Calculated properties

crystal  case  functional  remark  transition-state energy relative to that on the clean surface, both referenced to the gas phase [eV]
reaction Rh(Me-amd)(CO)2* → Rh(CO)2* + Me-amd* on Rh(111) precovered with 7.6 CO per nm²  1.57 nm² cell, Me-amd: N,N'-dimethylacetamidinate  optB88-vdW//rev-vdW-DF2  the same calculation in rev-vdW-DF2 missed its lab check on clean surfaces' barriers; it binds differently on the clean surface  0.97
Mo((CH3)3CN)2(N(CH3)2)2* → Mo((CH3)3CN)2(CH3NCH2)(N(CH3)2)* + H* on Mo(321) at an Al precoverage of 5.4 nm⁻²  in-plane cell area 1.67 nm²  optB88-vdW//rev-vdW-DF2  the same calculation in rev-vdW-DF2 missed its lab check on clean surfaces' barriers; the clean surface's value is doubtful  1.62